Within PBEsol, delafossite YCuO2 (R-3m) (remark: without LO-TO splitting) is found to have a maximum zone-center phonon frequency (no LO-TO splitting) of 674 cm^-1. Within PET-OMat-S (machine-learned potential), HfAuCu4 (F-43m) (+2% biaxial strain in the (001) plane, other dimensions held) (remark: without LO-TO splitting) is found to have a maximum zone-center phonon frequency (no LO-TO splitting) of 309 cm^-1.